We ran DFT-r2SCAN on Zn₁₂Na in I4/mmm, no. 139 and found that its density is 6.73 g/cm³, its energy above competing phases is 62 meV/atom, its cohesive energy is 1.46 eV/atom and its states at Fermi level is 0.35 per eV per atom. When the (11-1) surface plane of SnTiO₄ in P2/c, no. 13 is calculated with DFT-r2SCAN, the surface energy is 1.16 J/m2. We ran r²SCAN+U on MoVO₂ in Pc, no. 7 and found that its net magnetic moment is 0.00 μB/atom. We ran r²SCAN+rVV10 on the (312) surface plane of AuReTa₆ in Pm-3, no. 200 and found that its surface energy is 3.29 J/m2. We ran DFT-r2SCAN on the (110) surface of LiMg6ScO8 in Fm-3m and found that its surface energy is 2.58 J/m2. We ran r²SCAN+rVV10 on the (111) surface plane of RbSH in P2₁/m, no. 11 and found that its surface energy is 0.23 J/m2. When Ag16Al8B8OS31 in P1 is calculated with B3LYP, the formation energy is -0.70 eV/atom. We ran r²SCAN+rVV10 on the (310) surface plane of Ni₃Zr₃Sb₄ in I-43d, no. 220 (no spin) (remark: may be polar) and found that its surface energy is 1.70 J/m2. When the (001) surface of Lu2Pt in Pnma is calculated with DFT-r2SCAN, the surface energy is 1.20 J/m2. When GeAs₄Se₈ in F-43m, no. 216 is calculated with the study of doping limits (r²SCAN+rVV10, against HSE06's band edges), the n-type doping limit below the conduction-band bottom is 0.15 eV and the p-type doping limit above the valence-band top is -0.02 eV. We ran HSE06 with spin-orbit coupling where it matters, at 300 K on CuSe₃Br in Pmna, no. 53 and found that its density-of-states mass of the holes in HSE06 is 1.15 mₑ. When Ba3AlSb3 in Cmce is calculated with DFT-r2SCAN, the density is 4.87 g/cm³, the energy above competing phases is -38 meV/atom and the cohesive energy is 3.62 eV/atom. Experiment gives it a density of 4.998 g/cm³ (orthorhombic, calculated from the unit cell, X-ray diffraction).